Simulation summary

* amorphous oxide with a metal composition of In:Ga:Zn = 2:2:1, O atom (bonded to 2 In, 1 Ga and 1 Zn; 3.09 Å from the defect) at interstitial H (charge +1; as a hydroxyl; nearest metals In at 2.3 Å, In at 2.6 Å, In at 2.7 Å, In at 2.7 Å and Ga at 3.0 Å): r²SCAN (remark: not checked against measurements; a learned potential made the glass; includes a lasting rearrangement of the glass; without the cell's charged background, about 0.2 eV higher per unit of positive charge; with the core hole its sign may differ) initial-state O 1s binding energy relative to the average for oxygen in the defect-free film 0.32 eV, initial-state oxygen 1s core-electron binding energy minus that of the same atom without the defect 0.06 eV
* amorphous oxide with a metal composition of In:Ga:Zn = 1:1:2, O atom (bonded to 2 In and 2 Zn; to 2 In and 1 Zn without the defect; 3.27 Å from the defect) at an O vacancy (charge +2; the missing O was bonded to 1 In, 1 Ga and 2 Zn; nearest metals Zn at 2.4 Å, In at 2.4 Å, Zn at 2.6 Å, Ga at 2.8 Å and Ga at 3.6 Å): r²SCAN (remark: not checked against measurements; a learned potential made the glass; includes a lasting rearrangement of the glass; without the cell's charged background, about 0.2 eV higher per unit of positive charge; with the core hole its sign may differ) initial-state O 1s binding energy relative to the average for oxygen in the defect-free film 0.74 eV, initial-state oxygen 1s core-electron binding energy minus that of the same atom without the defect 1.15 eV
* low-density amorphous InGaZnO₄ (5.24 g/cm³), O atom (bonded to 2 Ga and 2 Zn; 3.98 Å from the defect) at interstitial H (charge -1; as a hydroxyl; nearest metals In at 2.4 Å, In at 2.5 Å, Zn at 2.6 Å, Zn at 2.8 Å and Ga at 3.1 Å): r²SCAN (remark: not checked against measurements; a learned potential made the glass; metals trap two of the electrons, and in HSE06 such forms are almost never as stable as charge +1; includes a lasting rearrangement of the glass; without the cell's charged background, about 0.2 eV higher per unit of positive charge; with the core hole its sign may differ) initial-state O 1s binding energy relative to the average for oxygen in the defect-free film -0.22 eV, initial-state oxygen 1s core-electron binding energy minus that of the same atom without the defect 0.15 eV
* amorphous Ga2O3, O atom (of a hydroxyl; neighbours Ga at 1.84 Å (which has 4 O), Ga at 1.94 Å (3 O); H at 1.044 Å; 1.04 Å from the defect) at interstitial H (charge -1; as a hydroxyl; nearest metals Ga at 2.5 Å, Ga at 2.6 Å, Ga at 2.6 Å, Ga at 2.7 Å and Ga at 3.0 Å): r²SCAN (remark: not checked against measurements; a learned potential made the glass; metals trap two of the electrons, and in HSE06 such forms are almost never as stable as charge +1; without the cell's charged background, about 0.2 eV higher per unit of positive charge; with the core hole its sign may differ) initial-state O 1s binding energy relative to the average for oxygen in the defect-free film 0.01 eV, initial-state oxygen 1s core-electron binding energy minus that of the same atom without the defect -0.51 eV